{"formula": "S solute at the fcc Ir Σ7 (321)[-111] STGB", "case": "sitting substitutionally on Ir positions, solute excess counted as 3.62 solute atoms per nm²", "xc": "r2SCAN", "remark": "the solute changed the boundary's structure", "min. S-Ir interatomic distance, d_min [Å]": 2.32, "QTAIM (Bader) atomic charge of the S solute [e]": -0.26, "solute-induced expansion normal to the boundary (relative to the clean boundary) [Å]": 0.03}